crystal	space group	functional	calculated E_g [eV]
Ir1 O6 Sr3	R-3	hybrid DFT (HSE06)	2.15